Simulation summary

LAK on r2SCAN geometries predicts that an H atom (neighbours In at 1.80 Å (which has 5 O), In at 2.18 Å (5 O); nearest O at 2.56 and 2.65 Å) at interstitial H (charge -1; as H on metal; nearest metals In at 1.8 Å, In at 2.2 Å, In at 2.8 Å, Ga at 3.6 Å and In at 3.6 Å) in amorphous indium gallium zinc oxide with an atomic ratio of In:Ga:Zn = 3:1:1 (remark: such values missed their lab check, which had only other elements; a learned potential made the glass; the structure isn't a minimum in HSE06; usually not the lowest form at this charge; includes a lasting rearrangement of the glass) has a ²H quadrupolar coupling constant (C_Q) of 0.048 MHz and an electric-field-gradient (EFG) asymmetry η of 0.60. r2SCAN meta-GGA predicts that an H atom (of a hydroxyl; nearest O at 0.971 and 2.31 Å; its O has Zn at 1.99 Å (which has 4 O), Zn at 1.99 Å (4 O), In at 2.49 Å (4 O)) at interstitial H (charge -1; as a hydroxyl; nearest metals Zn at 2.4 Å, Zn at 2.4 Å, In at 2.6 Å, In at 2.7 Å and Ga at 3.1 Å) in amorphous In-Ga-Zn oxide (In:Ga:Zn = 5:1:6) (remark: such values missed their lab check, which had only other elements; a learned potential made the glass; it may ionize in a larger cell; metals trap two of the electrons, and in HSE06 such forms are almost never as stable as charge +1) has a ²H quadrupolar coupling constant (C_Q) of 0.286 MHz and an electric-field-gradient (EFG) asymmetry η of 0.06. r2SCAN meta-GGA gives an H atom (neighbours Ga at 1.75 Å (which has 4 O), In at 1.95 Å (4 O); nearest O at 2.61 and 2.79 Å) at an O vacancy holding one H (charge +1; as H on metal; the missing O was bonded to 1 In, 1 Ga and 1 Zn; nearest metals Ga at 1.9 Å, In at 2.2 Å, Zn at 2.2 Å, Ga at 3.4 Å and Ga at 3.6 Å) in amorphous indium gallium zinc oxide with an atomic ratio of In:Ga:Zn = 1:4:1 (remark: such values missed their lab check, which had only other elements; a learned potential made the glass) a ²H quadrupolar coupling constant (C_Q) of 0.061 MHz and an electric-field-gradient (EFG) asymmetry η of 0.21. HSE06 on r2SCAN geometries predicts that an H atom (neighbours Zn at 1.64 Å (which has 3 O), Ga at 2.02 Å (4 O); nearest O at 2.39 and 2.65 Å) at an O vacancy with one H 3.1 Å away (charge -1; as H on metal; the missing O was bonded to 1 In, 1 Ga and 2 Zn; the metals nearest to the vacant site are In at 1.7 Å, In at 2.1 Å, Zn at 2.2 Å, Ga at 2.7 Å and Zn at 3.2 Å) in amorphous indium gallium zinc oxide with an atomic ratio of In:Ga:Zn = 1:1:2 (remark: such values missed their lab check, which had only other elements; a learned potential made the glass; metals trap two of the electrons, and in HSE06 such forms are almost never as stable as charge +1; includes a lasting rearrangement of the glass) has a ²H quadrupolar coupling constant (C_Q) of 0.059 MHz and an electric-field-gradient (EFG) asymmetry η of 0.25. LAK on r2SCAN geometries gives an H atom (neighbours In at 1.81 Å (which has 5 O); nearest O at 2.69 and 2.72 Å) at an O vacancy with one H 2.1 Å away (charge -1; as H on metal; the missing O was bonded to 3 In; the metals nearest to the vacant site are In at 1.8 Å, In at 2.1 Å, In at 2.5 Å, In at 3.7 Å and In at 3.7 Å) in amorphous indium gallium zinc oxide with an atomic ratio of In:Ga:Zn = 3:1:2 (remark: such values missed their lab check, which had only other elements; a learned potential made the glass; the structure isn't a minimum in HSE06; it may ionize in a larger cell; metals trap two of the electrons, and in HSE06 such forms are almost never as stable as charge +1) a ²H quadrupolar coupling constant (C_Q) of 0.045 MHz and an electric-field-gradient (EFG) asymmetry η of 0.24. HSE06 on r2SCAN geometries gives an H atom (neighbours Zn at 1.82 Å (which has 3 O), In at 1.96 Å (4 O), Zn at 2.00 Å (3 O); nearest O at 2.63 and 2.84 Å) at interstitial H (charge -1; as H on metal; nearest metals Zn at 1.8 Å, In at 2.0 Å, Zn at 2.0 Å, Ga at 3.1 Å and Zn at 3.6 Å) in amorphous indium gallium zinc oxide with an atomic ratio of In:Ga:Zn = 1:3:2 (remark: such values missed their lab check, which had only other elements; a learned potential made the glass; usually not the lowest form at this charge; includes a lasting rearrangement of the glass; the sign means little, as η is near 1) a ²H quadrupolar coupling constant (C_Q) of 0.037 MHz and an electric-field-gradient (EFG) asymmetry η of 0.96. r2SCAN meta-GGA predicts that an H atom (of a hydroxyl; nearest O at 0.974 and 2.13 Å; its O has Zn at 2.07 Å (which has 4 O), In at 2.22 Å (6 O), In at 2.35 Å (6 O)) at interstitial H (charge +1; as a hydroxyl; nearest metals Zn at 2.4 Å, In at 2.5 Å, Zn at 2.5 Å, In at 2.6 Å and Zn at 3.0 Å) in indium zinc oxide (amorphous, 1 In per 3 Zn) (remark: such values missed their lab check, which had only other elements; a learned potential made the glass) has a ²H quadrupolar coupling constant (C_Q) of 0.278 MHz and an electric-field-gradient (EFG) asymmetry η of 0.03. HSE06 on r2SCAN geometries gives an H atom (of a hydroxyl; nearest O at 0.972 and 1.89 Å; its O has Ga at 1.97 Å (which has 4 O), Ga at 2.22 Å (5 O), Zn at 2.22 Å (5 O)) at interstitial H (charge -1; as a hydroxyl; nearest metals Ga at 2.2 Å, Zn at 2.5 Å, Ga at 2.5 Å, Ga at 2.7 Å and Ga at 3.1 Å) in amorphous Ga-Zn oxide (Ga:Zn = 5:1) (remark: such values missed their lab check, which had only other elements; a learned potential made the glass; metals trap two of the electrons; includes a lasting rearrangement of the glass) a ²H quadrupolar coupling constant (C_Q) of 0.271 MHz and an electric-field-gradient (EFG) asymmetry η of 0.06. r2SCAN meta-GGA gives an H atom (neighbours Ga at 1.65 Å (which has 3 O), In at 2.11 Å (5 O); nearest O at 2.69 and 2.76 Å) at an O vacancy holding one H (charge +1; as H on metal; the missing O was bonded to 2 In and 1 Ga; nearest metals Ga at 1.9 Å, In at 2.1 Å, In at 2.7 Å, In at 3.3 Å and In at 3.5 Å) in amorphous In-Ga oxide (In:Ga = 2:1) (remark: such values missed their lab check, which had only other elements; a learned potential made the glass) a ²H quadrupolar coupling constant (C_Q) of 0.065 MHz and an electric-field-gradient (EFG) asymmetry η of 0.18. HSE06 on r2SCAN geometries predicts that an H atom (neighbours Ga at 1.61 Å (which has 3 O), Ga at 1.89 Å (4 O); nearest O at 2.35 and 2.60 Å) at an O vacancy holding one H (charge +1; as H on metal; the missing O was bonded to 2 Ga and 2 Zn; nearest metals Ga at 1.8 Å, Ga at 1.9 Å, Zn at 2.5 Å, Zn at 2.7 Å and Zn at 3.3 Å) in amorphous indium gallium zinc oxide with an atomic ratio of In:Ga:Zn = 1:1:4 (remark: such values missed their lab check, which had only other elements; a learned potential made the glass; includes a lasting rearrangement of the glass) has a ²H quadrupolar coupling constant (C_Q) of 0.082 MHz and an electric-field-gradient (EFG) asymmetry η of 0.15. r2SCAN meta-GGA gives an H atom (neighbours Zn at 1.63 Å (which has 3 O), In at 1.91 Å (5 O); nearest O at 2.74 and 2.79 Å) at an O vacancy holding two H (charge +2; as one H on metal and a hydroxyl; the missing O was bonded to 2 In and 1 Zn; nearest metals Zn at 1.9 Å, In at 2.3 Å, In at 2.5 Å, Zn at 2.7 Å and In at 3.4 Å) in indium zinc oxide (amorphous, 5 In per 1 Zn) (remark: such values missed their lab check, which had only other elements; a learned potential made the glass) a ²H quadrupolar coupling constant (C_Q) of 0.067 MHz and an electric-field-gradient (EFG) asymmetry η of 0.32. HSE06 on r2SCAN geometries predicts that an H atom (neighbours In at 1.68 Å (which has 4 O), Ga at 2.13 Å (3 O); nearest O at 2.42 and 2.48 Å) at an O vacancy holding one H (charge -1; as H on metal; the missing O was bonded to 1 In and 2 Ga; nearest metals Ga at 1.4 Å, Ga at 1.6 Å, In at 2.4 Å, Ga at 2.9 Å and Ga at 3.4 Å) in indium gallium oxide (amorphous, 1 In per 5 Ga) (remark: such values missed their lab check, which had only other elements; a learned potential made the glass; metals trap two of the electrons, and in HSE06 such forms are almost never as stable as charge +1) has a ²H quadrupolar coupling constant (C_Q) of 0.074 MHz and an electric-field-gradient (EFG) asymmetry η of 0.19.